Calculated properties

[r2SCAN meta-GGA] MoNi₃ deposited on InAlP₂(001): interface energy = 0.09 J/m²
[r2SCAN meta-GGA] ScSb deposited on 4H-SiC(0001): interface energy = 1.61 J/m²